Computed values

Mo2O2Br3Cl5 (space group P1, No. 1) / revTPSS (remark: doubtful: it includes the strain energy of another functional's geometry) / ΔH_mix relative to MoOBr4 (I4) and MoOCl4 (I4) 0.922 meV/atom
Sb6Se2Te7 (space group Cm, No. 8) / r2SCAN+D3(BJ) (remark: doubtful: the gap is so narrow that the bands may be inverted) / directionally averaged hole effective mass (harmonic mean) 0.115 m_e
Bi10Se3 (space group R-3m, No. 166), P_Se center (3-fold site), 1 of 12 replaced / rVV10 / substitution energy 1.0 eV
Sc3In5 (space group Cmmm, No. 65) / DFT-PBEsol / density of states within about 0.4 eV of the Fermi energy 0.631 states/eV per atom
cubic double perovskite strontium aluminum niobate, Ni_Nb center, 1 of 4 replaced / TM (remark: doubtful: it includes the strain energy of another functional's geometry) / substitution energy 9.2 eV
Ga3AlN3As (space group Pm), Sn substituting for Ga (site 4 of 6), 1 in 12 / DFT-r2SCAN / a-axis length 8.263 Å / b-axis length 3.302 Å / lattice parameter c 8.330 Å / average distance from the dopant site to its 4 nearest neighbors 2.470 Å / ΔV_atom/V_atom 4.607 %
(100) AgInGeO4 surface (space group I-4, No. 82), film 8.1 angstroms in thickness / DFT-HSE06 / calculated band gap 2.3 eV
Ni2Ga2Al, slab model of the (11-20) surface, about 8 Å thick, orientation given in the ordered crystal's axes, with silicon in place of the outermost aluminum / HISS / calculated band gap 0.0 eV
SrAuIn (space group Pnma), (100) surface, 15.3 Å film / DFT-HSE06 / workfunction 3.8 eV
(100) TaCo4Ga3 surface (space group I4/mmm, No. 139), film 10.2 angstroms in thickness / PET-OMat-S (machine-learned potential) / surface energy σ 1.6 J m-2
BaSrO2 (space group Cmmm, No. 65) / DFT (LDA) (remark: doubtful: it includes the strain energy of another functional's geometry) / ΔH_mix relative to BaO (P42/mnm) and SrO (P42/mnm) 5.869 meV/atom
(10-11) Pd3S2 surface (space group R32, No. 155), film 8.7 angstroms in thickness / DFT (LDA) / workfunction 5.2 eV